GaCo₁₂Dy [Fm3̄c] / PBE (remark: 4f levels left out) / calculated gap between filled and empty bands at the mesh's k-points, which can be wider than the band gap (0 if under 0.1 eV) 0.00 eV